{"formula": "amorphous In-Zn mixed oxide with a molar In-to-Zn ratio of 1:1", "case": "O atom (bonded to 2 In and 2 Zn; 3.17 Å from the defect) at interstitial H (charge -1; as H on metal; nearest metals Zn at 1.6 Å, In at 2.0 Å, In at 2.7 Å, Zn at 2.7 Å and Zn at 2.8 Å)", "xc": "HSE06 on r2SCAN geometries", "remark": "such values missed their lab check; a learned potential made the glass; usually not the lowest form at this charge; includes a lasting rearrangement of the glass", "¹⁷O QCC (C_Q) [MHz]": -2.40}
{"formula": "amorphous In-Ga oxide (In:Ga = 2:1)", "case": "O atom (bonded to 3 In and 1 Ga; 3.43 Å from the defect) at an O vacancy holding one H (charge +1; as H on metal; the missing O was bonded to 4 In; nearest metals In at 2.2 Å, In at 2.2 Å, In at 2.5 Å, In at 2.6 Å and Ga at 3.6 Å)", "xc": "r2SCAN meta-GGA", "remark": "such values missed their lab check; a learned potential made the glass", "¹⁷O QCC (C_Q) [MHz]": -2.27, "η (EFG)": 0.46}
{"formula": "amorphous Ga-Zn mixed oxide with a molar Ga-to-Zn ratio of 5:1", "case": "O atom (bonded to 2 Ga and 1 Zn; 3.84 Å from the defect) at interstitial H (charge +1; as a hydroxyl; nearest metals Ga at 2.4 Å, Zn at 2.5 Å, Ga at 3.0 Å, Ga at 3.1 Å and Ga at 3.2 Å)", "xc": "r2SCAN meta-GGA", "remark": "such values missed their lab check; a learned potential made the glass", "¹⁷O QCC (C_Q) [MHz]": 5.21, "η (EFG)": 0.37}
{"formula": "amorphous Ga-Zn mixed oxide with a molar Ga-to-Zn ratio of 1:2", "case": "O atom (bonded to 1 Ga and 2 Zn at 1.83 to 1.94 Å), pristine, quenched model 7", "xc": "HSE06 on r2SCAN geometries", "remark": "such values missed their lab check; a learned potential made the glass", "¹⁷O QCC (C_Q) [MHz]": 5.61}
{"formula": "In-Ga-Zn oxide (amorphous, 2:3:1 metal atomic ratio)", "case": "O atom (bonded to 3 In and 1 Zn at 2.04 to 2.31 Å), pristine, quenched model 4", "xc": "HSE06 on r2SCAN geometries", "remark": "such values missed their lab check; a learned potential made the glass", "¹⁷O QCC (C_Q) [MHz]": -4.10}
{"formula": "amorphous Ga-Zn oxide (Ga:Zn = 1:1)", "case": "O atom (bonded to 2 Ga and 1 Zn at 1.85 to 1.89 Å), defect-free, quenched sample 3", "xc": "r2SCAN meta-GGA", "remark": "such values missed their lab check; a learned potential made the glass", "¹⁷O QCC (C_Q) [MHz]": 5.79, "η (EFG)": 0.29}
{"formula": "amorphous In-Ga mixed oxide with a molar In-to-Ga ratio of 1:2", "case": "O atom (bonded to 3 In and 1 Ga; 3.06 Å from the defect) at interstitial H (charge +1; as a hydroxyl; nearest metals Ga at 2.5 Å, In at 2.6 Å, Ga at 2.7 Å, Ga at 2.8 Å and In at 3.2 Å)", "xc": "r2SCAN meta-GGA", "remark": "such values missed their lab check; a learned potential made the glass", "¹⁷O QCC (C_Q) [MHz]": 1.59, "η (EFG)": 0.73}
{"formula": "In-Ga-Zn oxide (amorphous, 1:1:4 metal atomic ratio)", "case": "O atom (bonded to 4 Zn; 2.89 Å from the defect) at an O vacancy holding two H (charge +2; as one H on metal and a hydroxyl; the missing O was bonded to 1 In, 1 Ga and 2 Zn; nearest metals Ga at 1.9 Å, Zn at 2.0 Å, In at 2.6 Å, Ga at 3.3 Å and Zn at 3.5 Å)", "xc": "HSE06 on r2SCAN geometries", "remark": "such values missed their lab check; a learned potential made the glass; the structure isn't a minimum in HSE06", "¹⁷O QCC (C_Q) [MHz]": 3.59}
{"formula": "amorphous In-Ga-Zn oxide (In:Ga:Zn = 3:2:1)", "case": "O atom (bonded to 3 In and 1 Ga; 3.06 Å from the defect) at an O vacancy holding one H (charge +1; as H on metal; the missing O was bonded to 1 In, 1 Ga and 2 Zn; nearest metals In at 2.0 Å, Zn at 2.1 Å, Zn at 2.3 Å, Ga at 2.5 Å and In at 3.6 Å)", "xc": "r2SCAN meta-GGA", "remark": "such values missed their lab check; a learned potential made the glass; includes a lasting rearrangement of the glass", "¹⁷O QCC (C_Q) [MHz]": 2.99, "η (EFG)": 0.65}
{"formula": "In-Ga-Zn oxide (amorphous, 1:3:2 metal atomic ratio)", "case": "O atom (neighbours Ga at 1.88 Å (which has 4 O), Zn at 1.99 Å (4 O), Zn at 2.08 Å (5 O), Zn at 2.20 Å (4 O); 2.79 Å from the defect) at an O vacancy (charge 0; the missing O was bonded to 2 In and 2 Zn; nearest metals Zn at 1.4 Å, In at 1.8 Å, Zn at 2.3 Å, In at 3.1 Å and Zn at 3.2 Å)", "xc": "r2SCAN meta-GGA", "remark": "such values missed their lab check; a learned potential made the glass", "¹⁷O QCC (C_Q) [MHz]": 3.70, "η (EFG)": 0.63}
{"formula": "amorphous In-Ga-Zn oxide (In:Ga:Zn = 3:1:1)", "case": "O atom (bonded to 2 In, 1 Ga and 1 Zn; 3.22 Å from the defect) at an O vacancy holding two H (charge +2; as one H on metal and a hydroxyl; the missing O was bonded to 3 In and 1 Zn; nearest metals In at 2.1 Å, In at 2.2 Å, Zn at 2.7 Å, In at 2.7 Å and Zn at 2.9 Å)", "xc": "HSE06 on r2SCAN geometries", "remark": "such values missed their lab check; a learned potential made the glass", "¹⁷O QCC (C_Q) [MHz]": -2.16}
{"formula": "In-Ga-Zn oxide (amorphous, 3:1:2 metal atomic ratio)", "case": "O atom (bonded to 3 In and 1 Zn; 3.11 Å from the defect) at an O vacancy with one H 4.0 Å away (charge -1; as H on metal; the missing O was bonded to 2 In and 2 Zn; the metals nearest to the vacant site are In at 1.3 Å, In at 1.7 Å, In at 2.8 Å, Zn at 3.8 Å and Ga at 3.8 Å)", "xc": "LAK on r2SCAN geometries", "remark": "such values missed their lab check; a learned potential made the glass; metals trap two of the electrons, and in HSE06 such forms are almost never as stable as charge +1; the sign means little, as η is near 1", "¹⁷O QCC (C_Q) [MHz]": 1.71}